Calculated properties

ordered ZnTe0.125Se0.875 (F-43m) was studied in DFT (r2SCAN), where its shear modulus equals 29 GPa and its Young's modulus equals 76 GPa.

SbAsSeS2 (P2_1) was studied in r2SCAN+D4, where its formation energy equals -0.2 eV per atom.

Within DFT (r2SCAN), Mg5TeSe3S (P3m1) is found to have a volume of 21 Å³ per atom.

Within DFT (r2SCAN), Pt2Zn (P2/m) is found to have a density of 17.28 g/cm³, an energy above competing phases of 21 meV/atom, a cohesive energy of 4.71 eV/atom and a states at Fermi level of 0.47 per eV per atom.

Bi12In19IrO48 (R-3) was studied in r2SCANh, where its net magnetic moment equals 0.0 μB per atom.

Within r2SCAN+rVV10, NaSc36As32Te8 (P3m1) is found to have a volume of 22 Å³ per atom.

Within DFT (r2SCAN), TiVC (I-42d) is found to have a bulk modulus of 219 GPa.

Within hybrid DFT (HSE06), Ca7BeNb8F48 (P1) (remark: the magnetic order is undecided) is found to have a largest atomic moment of 0.49 μB, a magnetisation of 0.04 T and a lead of parallel spins over the best other order of -2 meV per magnetic atom.

Within hybrid DFT (HSE06), MgTe (P4_2/mnm) is found to have a computed least direct gap of 3.29 eV and a computed band gap with spin-orbit coupling of 3.05 eV. As measured, MgTe (phase not stated) has a band gap of 3.49 eV. As measured, MgTe (zincblende, F-43m) has a band gap of 3.4 eV (direct, low temperature).

Mg7Cd5O12 (P-3m1) was studied in DFT (r2SCAN), where its bulk modulus equals 156 GPa.

HfW2N4 (Pbcn) was studied in DFT (r2SCAN), where its volume equals 11 Å³ per atom.

Within r2SCANh, MgBeGeO4 (Pnma) is found to have a net magnetic moment of 0.0 μB per atom.